Compound, Symmetry, Method, Range-separation parameter μ [Å⁻¹]
Cd2ZnSe2S, Cmc21, a fit to the RPA's screening (on r2SCAN's bands), 1.21
Zr3Y4O12, "P-1, triclinic", a fit to the RPA's screening (on r2SCAN's bands), 1.42
anti-K2NiF4-type Ca4Sb2O, -, a fit to the RPA's screening (on r2SCAN's bands), 1.20
Mg2TeO5, "Cmcm, orthorhombic", a fit to the RPA's screening (on r2SCAN's bands), 1.37
chalcopyrite magnesium silicon phosphide, -, a fit to the RPA's screening (on r2SCAN's bands), 1.20
TiSc2O5, "Cmc21, orthorhombic", a fit to the RPA's screening (on r2SCAN's bands), 1.39